Calculated properties

Cu$_{2}$MgInSe$_{4}$ [I$\bar{4}$] was studied in DFT (r2SCAN), where its magnetization M equals 0.00 μB/atom.

Within hybrid DFT (HSE06), Ba4In6O13 [Iba2] is found to have a magnetization M of 0.00 μB/atom.